Computed values

Formula; Symmetry; Functional; Volume [Å³/atom]
AlIn2GaO6; No. 146; SevenNet-l3i5 (machine-learned potential); 11